The (110) surface of YRhGe (Pnma) (7.2 Å film) was studied in HSE06 (remark: doubtful: it includes the strain energy of another functional's geometry), where its surface energy σ equals 1.7 J/m².